{"compound": "anatase titania", "space_group": "I4_1/amd, tetragonal", "system": "point defect N(O), total spin moment of 1 μB in the +4 charge state and 2 μB in the +3 charge state, with a metastable structure in the +4 charge state", "method": "DFT (r2SCAN)", "remark": "it has rearranged away from the named sites; one charge is never the lowest (negative U); one vibration describes it poorly; from an extrapolated curve; such barriers missed their lab check, and real ones can be far lower", "classical activation energy for electron capture at charge +4, from the CC diagram [eV]": 0.72, "non-radiative electron-capture barrier by Marcus theory, starting from charge state +4 [eV]": 0.22}
{"compound": "α-quartz SiO2", "space_group": "P3221", "system": "vacancy of Si next to interstitial H, net spin 1 μB at charge -2 and 0 μB at charge -3, in a metastable form at charge -2", "method": "HISS", "remark": "one charge is never the lowest (negative U); an unsure charge correction; such barriers missed their lab check, and real ones can be far lower", "classical activation energy for electron capture at charge -2, from the CC diagram [eV]": 1.14, "non-radiative electron-capture barrier by Marcus theory, starting from charge state -2 [eV]": 1.12, "Marcus barrier height for hole trapping at the defect with charge -3 [eV]": 2.14}
{"compound": "wurtzite GaN", "space_group": "P63mc", "system": "interstitial Ta, net spin 1 μB at charge +2 and 0 μB at charge +1, in a metastable form at charge +1", "method": "DFT (r2SCAN)", "remark": "the same atoms are lower as another defect; one charge would lose its carrier to a band; one vibration describes it poorly; such barriers missed their lab check, and real ones can be far lower", "classical activation energy for electron capture at charge +2, from the CC diagram [eV]": 0.29}
{"compound": "θ-aluminium oxide", "system": "point defect V(O), O site type: 3 × Al at mean 1.83 Å, spin polarization 1 μB at q = +1 and 0 μB at q = 0, metastable minimum used for q = 0", "method": "HISS", "remark": "one charge is never the lowest (negative U); such barriers missed their lab check, and real ones can be far lower", "classical activation energy for electron capture at charge +1, from the CC diagram [eV]": 0.81, "non-radiative electron-capture barrier by Marcus theory, starting from charge state +1 [eV]": 0.60, "classical hole-capture energy barrier from the crossing of the configuration-coordinate curves, initial charge 0 [eV]": 0.87, "Marcus barrier height for hole trapping at the defect with charge 0 [eV]": 0.88}
{"compound": "wurtzite aluminium nitride", "system": "point defect Na(Al), total spin moment of 2 μB in the +2 charge state and 3 μB in the +1 charge state", "method": "hybrid DFT (HSE06)", "remark": "the spin is unsure; may be a broken-symmetry spin state; the carrier changes its orbital on the way; such barriers missed their lab check, and real ones can be far lower", "classical hole-capture energy barrier from the crossing of the configuration-coordinate curves, initial charge +1 [eV]": 0.08, "Marcus barrier height for hole trapping at the defect with charge +1 [eV]": 0.08}
{"compound": "monoclinic zirconium oxide", "space_group": "P2_1/c, monoclinic", "system": "point defect Fe(Zr), total spin moment of 4 μB in the 0 charge state and 5 μB in the -1 charge state", "method": "DD-r2SCAN", "remark": "the spin is unsure; the host also self-traps holes; from an extrapolated curve; such barriers missed their lab check, and real ones can be far lower", "classical hole-capture energy barrier from the crossing of the configuration-coordinate curves, initial charge -1 [eV]": 0.01}
{"compound": "baddeleyite-type hafnium dioxide", "system": "Ca(Hf)-H(i), total spin moment of 1 μB in the -2 charge state and 0 μB in the -3 charge state, with a metastable structure in the -2 charge state", "method": "DD-r2SCAN", "remark": "one charge is never the lowest (negative U); the pair isn't bound at some charges; such barriers missed their lab check, and real ones can be far lower", "classical activation energy for electron capture at charge -2, from the CC diagram [eV]": 0.10, "non-radiative electron-capture barrier by Marcus theory, starting from charge state -2 [eV]": 0.13}
{"compound": "beta-gallia", "space_group": "C2/m, monoclinic", "system": "S(O)-V(O), O sites: CN = 3 to Ga, d_avg = 1.91 Å, and CN = 4 to Ga, d_avg = 2.01 Å, M = 1 μB (q = +3), 0 μB (q = +2)", "method": "DFT (r2SCAN)", "remark": "one charge is never the lowest (negative U); the same atoms are lower as another defect; the pair isn't bound at some charges; one charge would lose its carrier to a band; from an extrapolated curve; such barriers missed their lab check, and real ones can be far lower", "classical activation energy for electron capture at charge +3, from the CC diagram [eV]": 0.73, "non-radiative electron-capture barrier by Marcus theory, starting from charge state +3 [eV]": 1.28}